Computed values

formula, space group, case, theory, remark, result
bare rutile TiO2(110), -, "C atom (in CH3O; bonded to 3 H and O) of the adsorbed product of the step MeOH → OMe* + H* (MeOH dissociates at a bond to H), coverage 0.87 per nm²", r2SCAN ΔSCF on r2SCAN+rVV10 geometries, not checked against measurements; the product may have lower forms, core-level C 1s binding-energy shift (relative to C bonded to 3 H and O in gaseous MeOH) -0.58 eV; initial-state part of the C 1s shift (relative to C bonded to 3 H and O in gaseous MeOH) 1.31 eV; final-state (screening) part of the C 1s shift (relative to C bonded to 3 H and O in gaseous MeOH) -1.89 eV
zinc(II) oxide, -, "Cu–S complex (Cu_Zn–S_O), charge +1, spin 1, about Cs symmetry, nucleus: Cu with 3 O at 1.88 to 1.90 Å and 1 S at 2.24 Å, part of the defect and with the most spin", PBEsol on HSE06 geometries, "transition-metal guests' couplings missed their lab check; another electronic state than HSE06's; the orbital term is left out, and may be large", axial ⁶³Cu hyperfine coupling b (A∥ = a + 2b) -14.8 MHz
"TiN(111), with a full layer of O in the places of the next N", -, "one impact of a neutral 25 eV Ar atom, straight down the normal, aimed 0.46 Å off the O atom sitting 0.9 Å above the top and 1.34 Å off the Ti atom at the top, slab at 0 K, depth measured downward from the host's highest atom, negative above", r2SCAN molecular dynamics, "one trajectory, not a mean", gain in potential energy (at 1.2 fs) -0.02 eV; gain in potential energy (at 7.1 fs) 0.13 eV; gain in potential energy (at 13 fs) 1.71 eV; gain in potential energy (at 20.4 fs) 8.57 eV; gain in potential energy (at 23.1 fs) 9.83 eV; gain in potential energy (at 32.2 fs) 10.60 eV
Ru(CH2CHCHCH2)(CO)3* dissociation into Ru(CH2CHCHCH2)(CO)2* and CO* on Ru(0001) with 7.5 preadsorbed NH per nm², -, in-plane cell area 1.59 nm², RPBE//rev-vdW-DF2, the layer has a lower arrangement that the search missed; it binds differently on the clean surface, "energy of the transition state less that on the clean surface, both relative to the gas 1.17 eV"
"As dangling bond backed by one each of As, Ga and In, with an O atom added, near the interface of Al2O3 on As-terminated In0.5Ga0.5As(001)", -, "distance from interface 1 0.9 Å, within In0.5Ga0.5As, upper (001) face ending in As and adjoining Al2O3", r2SCAN, "one site in one model; the carrier is trapped on other atoms nearby; the site was built around H, so may be tight; a lower structure may be missing; the passivant also bonds to other atoms; not checked against measurements", binding energy (positive if bound) relative to a free O atom (charge 0 before and after) 4.66 eV
MgAl2O4 spinel, Fd-3m, "interstitial P, in the growth that favours it most, with chemical potentials relative to the elements of 0 eV for P", r2SCAN with HSE06 band edges, a lower state may be missing; not checked against measurements, formation energy with Fermi level at valence band top (charge +2) 0.33 eV; formation energy with Fermi level at valence band top (charge 0) 8.01 eV; formation energy with Fermi level at valence band top (charge -1) 13.22 eV
a-GaZnO (Ga:Zn = 5:1), -, "O atom (bonded to 3 Ga at 1.85 to 1.92 Å), non-defective cell, melt-quench realization 6", r2SCAN, such values missed their lab check; a learned potential made the glass, quadrupole coupling C_Q of ¹⁷O 5.43 MHz; field-gradient asymmetry η 0.46
F-43m CdTe host with lithium incorporated at 1.56% of the cadmium lattice positions (2.3×10²⁰ cm⁻³), -, "periodic impurity array (q = 0), undoped r2SCAN+rVV10 latt. params., w/o SOC", r2SCAN, the same calculation in HSE06 missed its lab check, rise of the absorption edge 0.185 eV; optical effective mass of the holes 0.615 m_e; unscreened plasma energy 0.711 eV